Simulation summary

Formula & Symmetry & System & Method & Remark & Result \\
\hline
surface reaction TiCl4(a) → TiCl3(a) + Cl(a) on the Al termination of Al3Ti(110) in the presence of 17.1 preadsorbed Al atoms per nm² & - & surface cell area 1.4 nm² & RPBE//rev-vdW-DF2 & DFT didn't follow the whole path & transition-state level on the energy profile, with the gas-phase reactant as zero 0.37 eV; change in apparent activation energy relative to the clean surface, both measured from the gas phase 1.03 eV \\
tungsten & Im-3m & Sb randomly substituted for W, c = 3.0/100 per lattice site, no phonons, direction-averaged & r2SCAN + Kubo-Greenwood on PBEsol geometries & spin-orbit coupling, which is left out, would probably raise it & ρ_0 28.1 μΩ cm; ρ_res/c (c = defect concentration) 9.4 μΩ cm per % of sites \\
Si_C near the interface of SiO2 on polar 4H-SiC faces, structure model 3 & - & SiC side of interface 1 between Si-face 4H-SiC(0001) and SiO2, depth 6.4 Å, site with bonds to 4 Si & HSE06 & one site in one model; this method missed its lab check & ε_vert(+1 → 0) − E_VBM of 4H-SiC 0.75 eV; reorganization energy in the final charge state, q = +1 → 0 0.39 eV; ε_vert(0 → +1) − E_VBM of 4H-SiC 0.04 eV; reorganization energy in the final charge state, q = 0 → +1 0.32 eV; configuration-coordinate difference ΔQ between the +1 and 0 charge states 1.1 amu^½ Å \\
a free-standing (001) film of 6 cation layers cut from polar orthorhombic (Pca21) Hf0.5Zr0.5O2 & - & polar axis c, Hf and Zr in alternate planes, 1×2 cell, with 2 × (OH⁻ added on the positive face and H⁺ added on the negative face), doped with 1 Ca for Hf and 1 O vacancy per 53 Å² cell, dopants in the outermost cation layer at the polarization's positive face & r2SCAN on r2SCAN+rVV10 geometries & not checked against measurements; includes a lasting rearrangement of the host & E_sol(Ca) per Ca, rocksalt CaO absorbed, monoclinic HfO2 expelled -0.592 eV per Ca \\
amorphous In-Ga-Zn oxide (In:Ga:Zn = 2:1:3) & - & metal with a share of the trapped electrons at an O vacancy (charge 0) & LAK on r2SCAN geometries & such values missed their lab check, which had only other elements; a learned potential made the glass; some sites may ionize in a larger cell; some sites include a lasting rearrangement of the glass & unsigned ¹¹⁵In QCC (C_Q), avg. of 24 In sites 246 MHz; lowest absolute value of C_Q(¹¹⁵In) across 24 sites occupied by indium 83 MHz; ¹¹⁵In quadrupole coupling e²qQ/h (C_Q), largest magnitude among 24 sites occupied by In 461 MHz; SD (1σ) of abs(C_Q) for ¹¹⁵In over 24 In sites 94 MHz; average absolute ¹¹⁵In quadrupole coupling constant C_Q for the 4 sites where In is bonded to 3 O 327 MHz; average absolute ¹¹⁵In quadrupole coupling constant C_Q for the 15 sites where In is bonded to 4 O 232 MHz \\
Ni(CH2CHCH2)2* → Ni(CH2CHCH2)* + CH2CHCH2* on NiSi2(111) with Si termination and a N(CH3)2 precoverage of 2.6 per nm² & - & surface cell area 1.15 nm² & harmonic transition-state theory on optB88-vdW//rev-vdW-DF2 & the same calculation in rev-vdW-DF2 missed its lab check on clean surfaces' barriers; may be too fast, as any rise to the separated fragments isn't counted & log10 of the rate constant of the forward reaction in s⁻¹ at 200 °C 9.6; log10 of the rate constant of the forward reaction in s⁻¹ at 300 °C 10.3; log10 of the rate constant of the forward reaction in s⁻¹ at 400 °C 10.7; log10 of the unblocked reaction probability per gas-surface encounter at 300 °C (no blocking by the layer) 0.0 \\
reaction Ir(C2H4)2(acac)* → Ir(C2H4)(acac)* + C2H4* on Ir(111) precovered with 5.6 NH per nm² & - & 1.61 nm² cell, acac: acetylacetonate & harmonic transition-state theory on RPBE//rev-vdW-DF2 & the layer has a lower arrangement that the search missed; the layer rearranges into a higher form than its reference, and a lower one may exist; the search may have missed a lower arrangement of the layer; any barrier to entering the layer is left out; may be too fast, as any rise to the separated fragments isn't counted & log10 of the unblocked reaction probability per gas-surface encounter at 300 °C (no blocking by the layer) -29.3 \\
bare Ag(111) following nitrogen adsorption, 4.6 × 10¹⁴ cm⁻² N added & - & 0.86 nm² surface cell & r2SCAN+rVV10 & a rebuilt layer, which a real surface needn't reach & number of back bonds broken in the simulation cell 14 \\
diffusion of the pair of substitutional Cl and a vacancy on N sites along the Σ7 (21-30) twin boundary in WC-type TaN & - & - & PBEsol & not checked against measurements; not relaxed in its magnetic state & minimum migration barrier over directions, relative to the bulk value -0.03 eV; migration barrier in the easiest direction minus the bulk's, plus the segregation energy -5.22 eV \\
reaction Rh(CH2CHCHCH2)(Cp)* → Rh(cyclo[CCHCHCHCH])(CH2CHCHCH2)* + H* on Rh(111) precovered with 10.2 O per nm² & - & surface cell area 1.57 nm² & harmonic transition-state theory on r2SCAN+rVV10//rev-vdW-DF2 & the same calculation in rev-vdW-DF2 missed its lab check on clean surfaces' barriers; an adsorbate's ring lies on the surface, and has nearly left its metal; only an estimate, as no saddle converged; the slab's lower magnetic state isn't used; may be too fast, as any rise to the separated fragments isn't counted & log10 of the rate constant of the forward reaction in s⁻¹ at 200 °C 5.5; log10 of the rate constant of the forward reaction in s⁻¹ at 300 °C 6.9; log10 of the rate constant of the forward reaction in s⁻¹ at 400 °C 7.9 \\
Sb_B–H_ad complex in free-standing monolayer h-BN & - & - & HSE06 & such sites, shapes and spins missed their lab check & net spin polarization N_↑ − N_↓ in the +1 charge state 0.0 μB; d_NN(Sb–N), q = +1 1.98 Å; net atomic charge of Sb from Bader analysis, charge state +1 1.74 e; d_NN(H–N), q = +1 1.02 Å; net atomic charge of H from Bader analysis, charge state +1 0.44 e; net spin polarization N_↑ − N_↓ in the 0 charge state 1 μB \\
gallium(III) arsenide & F-43m & Cu substituting for Ga at the As core of the Lomer edge dislocation, Burgers vector 1/2⟨110⟩, line along ⟨110⟩, glide plane (001), core structure: 5/7 ring, one defect per 16.0 Å of line & HSE06 on r2SCAN geometries & the same calculation in r2SCAN missed its lab check in Si; includes the potential of a charged line, which depends on the cell; the crystal between the cell's cores is strongly sheared & dislocation binding energy of the defect with charge -2, positive if attractive 1.37 eV \\
stack of ZrO2 (monoclinic, (010) orientation) between TiN(001) electrodes with its oxygen content raised by 5.5 atoms/nm² & - & N atom (bonded to 6 Ti at 2.04 to 2.26 Å; 2.0 Å from the defect's centre; 4.3 Å into the electrode from the electrode's other outer plane) at interstitial H (3.3 Å into the electrode from the electrode's outer plane) in a stack & LAK ΔSCF on r2SCAN geometries & atoms' shifts narrowly missed their lab check; one small model of the interface; a lower structure may be missing & ΔE_B(N 1s) relative to the same atom in the defect-free system -0.20 eV \\
4H-silicon carbide & - & complex of Sc substituting for Si and vanadium substituting for Si, 4H polytype, charge -1, spin 1/2, on the quasi-cubic site of Si and the quasi-cubic site of Si, about C1 symmetry, nucleus: Si with 4 C at 1.82 to 1.89 Å, 3.14 Å from the atom with the most spin & HSE06 & the isotropic part lacks core polarization & A_iso(²⁹Si) -29.4 MHz; ²⁹Si anisotropic HFCC A_aniso (A∥ = A_iso + 2A_aniso) -2.03 MHz \\
non-crystalline In-Ga oxide of metal composition In:Ga = 1:5 & - & O atom (bonded to 2 In and 1 Ga; 3.59 Å from the defect) at an O vacancy holding one H (charge -1; as H on metal; the missing O was bonded to 1 In and 2 Ga; nearest metals In at 1.8 Å, Ga at 2.0 Å, Ga at 2.2 Å, Ga at 3.3 Å and Ga at 3.5 Å) & r2SCAN & such values missed their lab check; a learned potential made the glass; metals trap two of the electrons, and in HSE06 such forms are almost never as stable as charge +1 & ¹⁷O quadrupole coupling constant (C_Q) 5.60 MHz; EFG asymmetry parameter η 0.50 \\
gaseous AlClI & - & name: chloroiodoaluminium & binary-encounter-Bethe (BEB) theory on G0W0 levels//ωB97X-D3(BJ) & this method missed its lab check & maximum total ionisation cross section by electron impact 12.2 Å² \\
monoclinic ZrO2 & P21/c & Hf on Zr's site next to interstitial O, charge -1, spin 1/2, about C1 symmetry, nucleus: Hf with 7 O at 2.05 to 2.26 Å, part of the defect, 3.23 Å from the atom with the most spin & HSE06 & this charge is never the stable one; the isotropic part lacks core polarization & isotropic hyperfine coupling constant of ¹⁷⁷Hf -10.5 MHz; ¹⁷⁷Hf anisotropic hyperfine parameter b (A∥ = a + 2b) -0.38 MHz \\
clean AlSb (110) facet & - & reaction PH2C(CH3)3(g) → PHC(CH3)3* + H* (dissociative adsorption; PHC(CH3)3 goes to the Al atom and H to the Sb atom) at two bonded surface atoms (bare Al and bare Sb), 1.61 nm² surface cell & r2SCAN+rVV10 & - & zero-point vibrational energy (ZPVE) correction to the barrier height, measured from the adsorbed state -0.13 eV; zero-point energy correction to the transition-state energy relative to the separated reactants -0.10 eV; zero-point correction to E_ads before reaction 0.03 eV; change in zero-point energy from the separated reactants to the product -0.05 eV \\
pristine copper (111) substrate & - & surface Cu atom (bonded to 9 Cu, and to Sn of the adsorbate; level with the adsorbate-free surface's top heavy atom; one of 3 alike) beside reacted SnH4 (split into H2Sn (on Cu) and 2 × H (on Cu)), θ = 1.14 nm⁻² & PBEsol ΔSCF on r2SCAN+rVV10 geometries & its lab check passed, but had no case like this; other products may be lower & Cu 2p3/2 core-level binding energy (CLBE, Fermi-level reference, aligned to one measured peak) 932.83 eV; E_B(Cu 2p3/2) − E_B(substrate Cu 2p3/2) 0.02 eV \\
zinc(II) oxide & P6_3mc & Cd replacing Zn at a screw-type threading dislocation with a c-type Burgers vector, Burgers vector b = [0001], ξ ∥ [0001], most stable core structure found, defect spacing of 10.4 Å along the dislocation line & dielectric-dependent r2SCAN hybrid on r2SCAN geometries & the same calculation in r2SCAN missed its lab check in Si & dislocation binding energy of the defect with charge 0, positive if attractive 1.20 eV \\
H/Ge(100)-(2×1) at 1 ML coverage (one H on each dimerized Ge) & - & band of the Hf-N stretch of N bonded to two C and Hf (mixed with the rock of CH3 bonded to C; the higher in wavenumber of 2 such; one mode per cell) at the reacting site after the step Ge-H* + Hf(NEtMe)4 → Ge-Hf(NEtMe)3* + HNEtMe, cell area 1.3 nm² & r2SCAN+rVV10 & not checked against measurements; the product may have lower forms & infrared intensity per cell for polarization perpendicular to the surface 8.9 km/mol \\
the gas-phase silylation Pt(CH3)2(CO)2 + Si2H6 → Pt(SiH3)(CH3)(CO)2 + SiH3CH3 & - & - & PBE0-D3(BJ)//ωB97X-D3(BJ) & not checked against measurements; a far lower saddle may exist & singlet TS enthalpy at 298 K with respect to the isolated reactants (step 2 of 2) 87.6 kJ/mol \\
bulk NiO & Fm-3m & etch reaction NiO(s) + 2 Htfac(g) → Ni(tfac)2(g) + H2O(g) (tfac = trifluoroacetylacetonate) & RPBE//r2SCAN+rVV10 & only r2SCAN+rVV10 has a lab check's verdict; another spin state is close in energy & overall reaction energy per removed atom -0.72 eV \\
hydroxylated β-Ga2O3(010), with 5.8 terminal OH and 5.8 bridging OH per nm² & - & reaction OH* + AcOH → OAc* + H2O (surface group's replacement), 1.37 nm² cell & r2SCAN+rVV10 & - & d_Ga-O (new bond, final state) 2.09 Å \\
elementary step Al(C2H5)2* + RuCl2(CO)3* → Al(C2H5)2Cl* + RuCl(CO)3* on Al/Ru-terminated RuAl(110) & - & - & RPBE//rev-vdW-DF2 & a much lower path may exist; only an estimate, as no saddle converged & activation energy relative to the separately adsorbed reactants 1.37 eV \\
transition state of the gas-phase oxidative addition Pt(CH3)2(cod) + HBr → PtH(CH3)2(cod)Br & - & singlet path; cod: 1,5-cyclooctadiene & ωB97X-D3(BJ) & - & length of the Br-H bond being cleaved 1.77 Å; Mayer bond index of the breaking Br···H bond 0.43; forming Pt–Br bond length 2.75 Å; MBO of the forming Pt–Br bond 0.35; forming Pt–H bond length 1.66 Å; MBO of the forming Pt–H bond 0.46 \\
bare HfO2(001) (monoclinic, rearranged, 11.4 HBr adsorbed per nm²) & - & removal of one surface atom as H2O(g), 1.05 nm² surface cell & r2SCAN+rVV10 & not checked against measurements; a rebuilt layer, which a real surface needn't reach; an upper bound & minimum removal energy over the sites sampled, any ligands coming from the surface 1.21 eV \\
diamond cubic silicon & Fd-3m & complex of a substitutional Sn atom and an interstitial C atom (Sn_Si–C_i), net spin moment: 0 μB for charge 0, 1 μB for charge -1 & r2SCAN & this method missed its lab check & acceptor ionization energy (-/0) 0.76 eV; trap depth E_c − E_t (-/0) 0.01 eV \\
H interstitial in the interfacial region of amorphous SiO2 on the (-201) surface of β-Ga2O3 & - & 0.1 Å into the β-Ga2O3 from interface 2, bonded to 1 O at charge +1, bonded to 1 Ga at charge -1 & TASK & one site in one model; one charge is only metastable; the H stays a proton, with its electrons on the stack's own atoms; the same calculation in HSE06 missed its lab check & (+1/0) charge transition level above the VBM of β-Ga2O3 4.99 eV \\
PZT 50/50 & R3m & interstitial Ag atom (Ag_i), under the most favourable growth conditions for the dopant, Δμ_Ag = 0 eV relative to the elemental phase & r2SCAN with HSE06 band edges & a lower state may be missing; not converged with the cell's size; not checked against measurements & defect formation energy of the 0 charge state for E_F at the valence band edge 4.41 eV \\
vacant Si site near the interface between a SiO2 overlayer and Si0.75Ge0.25(001) constrained to the in-plane lattice of Si & - & 3.5 Å deep in Si0.75Ge0.25, measured from interface 1 & HSE06 & one site in one model; a nearby site is lower; a lower state of another sort isn't counted; includes a wider rearrangement of the stack; this method missed its lab check & (0/-1) charge transition level above the VBM of Si0.75Ge0.25 0.43 eV; (-1/-2) charge transition level above the VBM of Si0.75Ge0.25 0.75 eV \\
rutile GeO2 (P42/mnm) doped with Nb on 6.25% of the Ge sites (2.2×10²¹ cm⁻³) & - & neutral dopants on a regular lattice, r2SCAN cell of the dopant-free crystal, SOC off & HSE06 on r2SCAN geometries & not checked against measurements & magnetic moment per dopant atom 1 μB; on-site magnetic moment of niobium 0.78 μB; magnetic moment on the atoms neighboring Nb -0.06 μB \\